Computed values

## C2Hf3N (Immm, No. 71)
SevenNet-0 (machine-learned potential) results
formation energy: -1.31 eV/atom